Computed values

r²SCAN gives Na₂Cu₇O₂(SeO₃)₄Cl₄ [No. 2] an electron mass (at 3° from b) of 21 m_e.
r²SCAN predicts that BaHfV₂O₈ [No. 164] has an electron mass (in the ab plane) of 1.1 m_e and an electron mass (along c) of 3.5 m_e.
r²SCAN+U gives α-FeSO₄ an electron mass (along b) of 7.7 m_e, an electron mass (along c) of 12 m_e and an electron mass (along a) of 19 m_e.
r²SCAN+U+rVV10 predicts that Ti₂IBrCl₂ [No. 31] has an electron mass (along a) of 4.8 m_e and an electron mass (along b) of 6.5 m_e.
r²SCAN+U gives NiCr₅O₉ [No. 147] an electron mass (in the ab plane) of 2.4 m_e.
r²SCAN+rVV10 predicts that Rb2Pt(SeO3)2 [C2/m] has an electron mass (along b) of 1.4 m_e, an electron mass (at 17° from c) of 1.6 m_e and an electron mass (at 17° from the normal to the bc plane) of 5.4 m_e.
r²SCAN+rVV10 predicts that PbAl₂Se₂S₂ [No. 66] has an electron mass (along c) of 0.41 m_e, an electron mass (along b) of 0.46 m_e and an electron mass (along a) of 3.3 m_e.
r²SCAN+U gives Zn2NiSeO6 [C2/c] an electron mass (at 17° from a) of 0.29 m_e, an electron mass (along b) of 0.34 m_e and an electron mass (at 17° from the normal to the ab plane) of 0.37 m_e.